First-principles data

[DFT (r2SCAN)] Ga6Si5 (R-3c): lowest optical phonon at the zone centre (negative if imaginary) = 52.29 cm⁻¹
[MACE-MPA-0 (machine-learned potential)] TiIr (Cmcm): lowest optical phonon at the zone centre (negative if imaginary) = 76.98 cm⁻¹
[SevenNet-0 (machine-learned potential)] LiRuBr4 (I-4): lowest optical phonon at the zone centre (negative if imaginary) = 36.69 cm⁻¹
[DFT (r2SCAN)] Hf4GaPbAs6 (I-42m): lowest optical phonon at the zone centre (negative if imaginary) = 56.09 cm⁻¹
[HSE06+D3(BJ)] NbS2 (R-3m), -1.5% biaxial strain in the (0001) plane: lowest optical phonon at the zone centre (negative if imaginary) = 244.3 cm⁻¹
[DFT (r2SCAN)] LuC3O6H3 (R3m): lowest optical phonon at the zone centre (negative if imaginary) = 137.9 cm⁻¹, mean electronic relative permittivity = 3.013, long-wavelength refractive index (mean over directions) = 1.736, birefringence (extraordinary less ordinary index) = -0.013
[PET-OMat-S (machine-learned potential)] Mo3Pb (Pm-3n): lowest optical phonon at the zone centre (negative if imaginary) = 74.32 cm⁻¹
[DFT (r2SCAN)] HfMnCoGe (F-43m): lowest optical phonon at the zone centre (negative if imaginary) = 190.1 cm⁻¹
[PET-MAD-S 1.6 (machine-learned potential)] MgZr2Sn (P4/mmm): lowest optical phonon at the zone centre (negative if imaginary) = 133.6 cm⁻¹
[PET-OMAD-S (machine-learned potential)] CdSiP2 (I-42d), +1.5% uniaxial strain along [100]: lowest optical phonon at the zone centre (negative if imaginary) = 62.36 cm⁻¹
[r2SCAN+D3(BJ)] Pt4S2Se5Te (P3m1), (0001) in-plane biaxial strain of +0.5%: lowest optical phonon at the zone centre (negative if imaginary) = 21.34 cm⁻¹
[DFT (PBEsol)] Ag4AuSn (C2): lowest optical phonon at the zone centre (negative if imaginary) = 60.69 cm⁻¹
[MACE-MPA-0 (machine-learned potential)] ScZrRuRh (P4mm): lowest optical phonon at the zone centre (negative if imaginary) = 118.6 cm⁻¹
[DFT (r2SCAN)] WCo (Pmma), +0.75% biaxial strain in the (001) plane: lowest optical phonon at the zone centre (negative if imaginary) = 63.98 cm⁻¹
[DFT (r2SCAN)] Hf2Si3C5 (Imm2): lowest optical phonon at the zone centre (negative if imaginary) = 114.4 cm⁻¹
[DFT (PBEsol)] TiNiGa (P-62m), (10-10) in-plane biaxial strain of -0.5%: lowest optical phonon at the zone centre (negative if imaginary) = 129.8 cm⁻¹